Simulation summary

## Pd1 Pt2 Te6 [R-3, #148]
PBEsol results
ρ: 9.644 g cm⁻³
average nearest-neighbor distance: 2.692 angstrom
length of lattice vector a: 6.999 angstrom
length of lattice vector c: 15.37 angstrom
average distance from Pd to its 6 nearest neighbors: 2.701 angstrom
average distance from Pt to its 6 nearest neighbors: 2.694 angstrom

## Sc3Pd2Cu [P4/mmm]
r²SCAN results
ρ: 6.478 g cm⁻³
average nearest-neighbor distance: 2.827 angstrom
length of lattice vector a: 3.276 angstrom
length of lattice vector c: 9.822 angstrom
mean distance between the copper site and the 14 closest atoms: 3.012 angstrom

## Ga2 Pt1 S4 [C2/m, #12]
rVV10 results
ρ: 5.108 g cm⁻³
average nearest-neighbor distance: 2.370 angstrom
length of lattice vector a: 6.458 angstrom
b lattice parameter: 3.843 angstrom
length of lattice vector c: 12.14 angstrom
conventional-cell β: 93.07 deg

## La2Ge2Se [R-3m]
r²SCAN results
ρ: 6.393 g cm⁻³
average nearest-neighbor distance: 2.900 angstrom
length of lattice vector a: 4.356 angstrom
length of lattice vector c: 23.81 angstrom
mean distance between the selenium site and the 6 closest atoms: 3.147 angstrom

## Ge2 S1 Te1 [I-42d, #122]
r²SCAN results
ρ: 4.893 g cm⁻³
average nearest-neighbor distance: 2.644 angstrom
length of lattice vector a: 7.133 angstrom
length of lattice vector c: 8.135 angstrom
mean distance between the germanium site and the 4 closest atoms: 2.726 angstrom

## Ca1 Eu2 Ga1 Zn2 [I4mm, #107]
PBEsol results
ρ: 6.269 g cm⁻³
average nearest-neighbor distance: 3.141 angstrom
length of lattice vector a: 5.145 angstrom
length of lattice vector c: 21.79 angstrom
average distance from Ca to its 8 nearest neighbors: 3.144 angstrom
average distance from Eu to its 8 nearest neighbors: 3.151 angstrom

## Al1 Cu1 Pd2 [I4/mmm, #139]
r²SCAN results
ρ: 9.278 g cm⁻³
average nearest-neighbor distance: 2.619 angstrom
length of lattice vector a: 4.022 angstrom
length of lattice vector c: 6.712 angstrom
mean distance between the palladium site and the 12 closest atoms: 2.694 angstrom

## C6 Si5 Ti1 [P3m1, #156]
r²SCAN results
ρ: 3.340 g cm⁻³
average nearest-neighbor distance: 1.897 angstrom
length of lattice vector a: 3.117 angstrom
length of lattice vector c: 15.38 angstrom
mean distance between the titanium site and the 4 closest atoms: 1.994 angstrom